First-principles data

formula	space group	system	functional	result
SnSi4	I-4m2	with the lattice vectors of GeSi4	PBEsol	lowest optical phonon at the zone centre (negative if imaginary) 44.25 cm⁻¹
NaBiF4	P4/mmm	-	M11-L	electron effective mass 0.54 m_e